formula  symmetry  system  functional  remark  result
ZnTe  -  (10-10) film, ≈11-Å-thick layer  HSE06 hybrid DFT  -  calculated band gap 2.6 eV
Fe(001)  Fm-3m, No. 225  t_film = 18.7 Å  DFT (PBEsol)  doubtful  mean distance to the nearest neighbour 2.365 Å; distance between the film's outermost nuclei 16.86 Å; shortest distance between two atoms 2.326 Å
Zn3CdS4  P-43m  -  Stillinger-Weber (force field)  -  energy of mixing from CdS and ZnS in the F-43m structure 9.970 meV/atom
Mg5HgSSe5  Cm  -  MACE-MPA-0 (machine-learned potential)  -  volume 27 Å³/atom
ZrS₂(001)  P2₁/c, No. 14  t_film = 15.6 Å  r2SCAN meta-GGA  -  electron affinity 4.4 eV
In3P2As  P3m1  (11-20) surface, 6.3 Å film  r2SCAN meta-GGA  -  calculated band gap 0.9 eV
beta-tin Si  I41/amd  Ga substituting for Si, 1 in 32  rVV10  doubtful: it includes the strain energy of another functional's geometry  substitution energy 0.2 eV
W₃NbC₄  Imm2, No. 44  -  PET-OMat-S (machine-learned potential)  -  energy of formation -0.2 eV/atom